Computed values

At the DFT (PBEsol) level, adsorbed atomic Cl on the (111) surface of Ir [Fm-3m] (unreconstructed, with the B step (close-packed, with a triangular microfacet), on the vicinal (332) surface with terraces 12.5 Å wide, one Cl per 8.1 Å of step, with Cl at the step, in an hcp hollow, bonded to 1 Ir of the step's edge and 2 Ir of the terrace) (remark: not checked against measurements; on a coarse k-mesh; may be a saddle) shows an energy relative to the most stable step site of 0.61 eV.
According to hybrid DFT (HSE06), O vacancy decorated with 2 H atoms near the amorphous ZrO2/amorphous Al2O3 interface (0.1 Å into the amorphous Al2O3 from interface 1) (remark: one site in one model) has a total spin magnetization in charge state +1 of 1 μ_B and a Hirshfeld spin on the main spin-bearing atom, Zr, q = +1 of 0.45 μ_B.